First-principles data

According to GGA-PBE, an atomically thin sheet of Cl4 Cu1 Mg1 has an E_vac − EF of 6.5 eV.

At the PET-OMAD-S (machine-learned potential) level, Si4 Ti2 V1 Zr1 (No. 47) (remark: without LO-TO splitting) shows a highest optical phonon frequency at Γ of 403 cm⁻¹.

According to MACE-MPA-0+D3(BJ) (machine-learned potential), Be1 Ca1 O4 (No. 14) has a formation enthalpy of -1.7 eV atom⁻¹.

According to GGA-PBE, Ge1 N2 O1 Si1 (No. 9) (uniaxially strained by +2% along [100]) has a CBM effective mass of 0.42 m0.